DFT results

ordered Zn0.5Hg0.5Cl2 (P-4m2) by PBE+D3(BJ) -> enthalpy of formation -0.91 eV atom⁻¹